Calculated properties

Crystal & Symmetry & System & Method & Density of electronic states g(E) within roughly 0.2 eV on either side of the Fermi level [states/eV per atom] & Energy relative to the unstrained structure [meV/atom] & Uniaxial stress σ (positive in tension) [GPa] \\
\hline
TiAl$_2$ intermetallic & Cmmm & uniaxial strain ∥ [001]: +1.5% & PBEsol & 0.434 & 1.690 & 2.375 \\